Simulation summary

HSE06 predicts that H_i–Y_Hf in monoclinic HfO2 (charge -1, spin 1/2, about C1 symmetry, nucleus: O with 4 Hf at 2.12 to 2.29 Å, 2.13 Å from the atom with the most spin) (remark: this charge is never the stable one) has a principal ¹⁷O hyperfine value (smallest in size) of 3.50 MHz, a principal ¹⁷O hyperfine value (middle in size) of 5.20 MHz, a principal ¹⁷O hyperfine value (largest in size) of -16.7 MHz and a core-polarization part of the isotropic ¹⁷O hyperfine coupling of 3.88 MHz.

HSE06 gives Y_Zr–C_O in ordered Hf0.5Zr0.5O2 (Pc, #7) (polar orthorhombic phase, Hf and Zr in alternate (001) planes, charge +2, spin 1/2, on the O site with 2 Hf and 2 Zr at a mean 2.19 Å, about C1 symmetry, nucleus: O with 1 Zr at 2.09 Å, 2 Hf at 2.11 to 2.29 Å and 1 Y at 2.35 Å, 2.77 Å from the atom with the most spin) a principal ¹⁷O hyperfine value (smallest in size) of -8.71 MHz, a principal ¹⁷O hyperfine value (middle in size) of -8.96 MHz, a principal ¹⁷O hyperfine value (largest in size) of -23.6 MHz and a core-polarization part of the isotropic ¹⁷O hyperfine coupling of 3.62 MHz.

HSE06 predicts that Cl on O's site next to F on O's site in α-Al2O3 (R-3c) (charge +1, spin 1/2, about C1 symmetry, nucleus: O with 4 Al at 1.87 to 1.99 Å, 3.9 Å from the atom with the most spin) (remark: this charge is never the stable one) has a principal ¹⁷O hyperfine value (smallest in size) of -32.5 MHz, a principal ¹⁷O hyperfine value (middle in size) of -32.5 MHz, a principal ¹⁷O hyperfine value (largest in size) of -39.7 MHz and a core-polarization part of the isotropic ¹⁷O hyperfine coupling of 1.08 MHz.

HSE06 gives H_i–La_Zr in monoclinic ZrO2 (P21/c, #14) (charge +1, spin 1/2, about C1 symmetry, nucleus: O with 1 O at 2.10 Å and 4 Zr at 2.22 to 2.45 Å, 2.1 Å from the atom with the most spin) (remark: a lower, rearranged state exists) a principal ¹⁷O hyperfine value (smallest in size) of -0.21 MHz, a principal ¹⁷O hyperfine value (middle in size) of -1.14 MHz, a principal ¹⁷O hyperfine value (largest in size) of -220 MHz and a core-polarization part of the isotropic ¹⁷O hyperfine coupling of 62.9 MHz.

HSE06 predicts that Sn on Hf's site in HfSiO4 (I41/amd) (charge +1, spin 1/2, about C1 symmetry, nucleus: O with 1 Si at 1.66 Å and 1 Hf at 2.12 Å, with the most spin) has a principal ¹⁷O hyperfine value (smallest in size) of 36.4 MHz, a principal ¹⁷O hyperfine value (middle in size) of 37.4 MHz, a principal ¹⁷O hyperfine value (largest in size) of -245 MHz and a core-polarization part of the isotropic ¹⁷O hyperfine coupling of 79.2 MHz.

HSE06 gives Li_Ga–Be_Ga in beta-Ga2O3 (C2/m, #12) (charge -2, spin 1/2, on the Ga site with 4 O at a mean 1.84 Å and the Ga site with 6 O at a mean 2.00 Å, about C1 symmetry, nucleus: O with 3 Ga at 1.86 to 1.95 Å, 2.67 Å from the atom with the most spin) a principal ¹⁷O hyperfine value (smallest in size) of -3.41 MHz, a principal ¹⁷O hyperfine value (middle in size) of -3.44 MHz, a principal ¹⁷O hyperfine value (largest in size) of -34.8 MHz and a core-polarization part of the isotropic ¹⁷O hyperfine coupling of 8.67 MHz.